BAs(001)–HfB2 interface; DFT-r2SCAN; interfacial energy γ 2.62 J m⁻²
InAs(001)–Re interface; DFT-r2SCAN; interfacial energy γ 1.46 J m⁻²
AlGaN2(000-1)–Ag3In interface; DFT-r2SCAN; interfacial energy γ 1.76 J m⁻²
InAlP2(001)–Ti2AlC interface; DFT-r2SCAN; interfacial energy γ -0.25 J m⁻²
Ge(110)–C49-TiSi2 interface; DFT-r2SCAN; interfacial energy γ 1.17 J m⁻²
Si(111)–YSe interface; DFT-r2SCAN; interfacial energy γ 0.33 J m⁻²
InP(001)–Mo3Ge interface; DFT-r2SCAN; interfacial energy γ 0.84 J m⁻²
Si(001)–GdSi interface, with segregated B; DFT-r2SCAN; interfacial energy γ 0.86 J m⁻²
H-terminated diamond(001)–Li interface; DFT-r2SCAN; interfacial energy γ 0.65 J m⁻²
Si(111)–ScSi interface, with segregated Au; DFT-r2SCAN; interfacial energy γ 0.77 J m⁻²
AlN(0001)–TiNi3 interface; DFT-r2SCAN; interfacial energy γ 2.12 J m⁻²
AlGaAs2(001)–HfN interface; DFT-r2SCAN; interfacial energy γ 1.10 J m⁻²
AlGaN2(0001)–LaNi3 interface; DFT-r2SCAN; interfacial energy γ 0.60 J m⁻²
3C-SiC(110)–α-FeSi2 interface; DFT-r2SCAN; interfacial energy γ 2.62 J m⁻²
Sc3RuC4 on diamond(001); DFT-r2SCAN; interfacial energy γ 3.41 J m⁻²
Si(110)–IrGa interface; DFT-r2SCAN; interfacial energy γ -0.20 J m⁻²